Simulation summary

Task: estimate the RPBE on r2SCAN+rVV10 geometries result for one Li atom on free-standing pristine graphene, at 6% biaxial tension (remark: not checked against measurements).
Answer: barrier to cross the sheet from its landing position 5.16 eV